Simulation summary

Ti2Pt2AlSb (I-42d)
functional: PET-OMat-S (machine-learned potential)
elastic stiffness c44: 70.50 GPa
Poisson's ratio ν_H in the Hill approximation: 0.308
isotropic aggregate V_P: 4.854 km/s
transverse wave speed c_T in a polycrystalline solid: 2.555 km/s
θ_D from the mean sound velocity: 318.3 K

CdZn2SeTe2 (No. 119)
functional: Stillinger-Weber (force field)
elastic stiffness c44: 30.94 GPa
Poisson's ratio ν_H in the Hill approximation: 0.313
isotropic aggregate V_P: 3.928 km/s
transverse wave speed c_T in a polycrystalline solid: 2.049 km/s
θ_D from the mean sound velocity: 224.4 K